| formula | system | functional | remark | long-range migration barrier from the deepest site (charge +1) [eV] |
|---|---|---|---|---|
| H interstitial in low-density amorphous InGaZnO4 (5.53 g/cm³) | 168-atom sample no. 6 | r2SCAN | a learned potential made the glass; the activation energy is too high, to judge by measurements | 1.38 |